[PBEsol ΔSCF on r²SCAN+rVV10 geometries] hydroxyl-covered hexagonal La2O3(0001) bearing 10.0 OH groups per square nanometer, C atom (in C6H16HfN2; bonded to 3 H and N; one of 2 alike) of the adsorbed product of the step O-H* + O-Hf(NEtMe)3* → (O)2Hf(NEtMe)2* + HNEtMe (earlier: Hf(NEtMe)4 binds at O-H and loses NEtMe as HNEtMe), coverage 0.83 per nm² (remark: its lab check passed, but had no case like this; one of several forms of this termination; the surface is metastable, as it has a lower form; the product may have lower forms; a little less sure, as it converged slowly): C 1s core-level binding energy (CLBE, from the surface's pre-adsorption vacuum level, aligned to one measured peak) = 288.97 eV